Calculated properties

HSE predicts that Fᵢ in MgO (magnesium monoxide) has a distance from the F atom to its nearest neighbour, Mg (charge -1) of 1.87 Å.